Computed values

Calculations on the band of the C-C stretch of CH bonded to two C and Ru (mixed with the bend of CH bonded to two C and Ru; C-C stretch of CH2 bonded to two C; the higher in wavenumber of 2 such; one mode per cell) at the reacting site before the step O-Ru(EtCp)* + N2H4 → O-Ru(NHNH2)* + EtCpH (earlier: Ru(EtCp)(dmpd) binds at O-H and loses dmpd as Hdmpd; dmpd = 2,4-dimethylpentadienyl) on α-cristobalite SiO2(101) with 4.9 single silanols per nm² (1.6 nm² cell) with rev-vdW-DF2 yield a mean bond length ⟨r⟩ of the stretching bonds of 1.444 Å.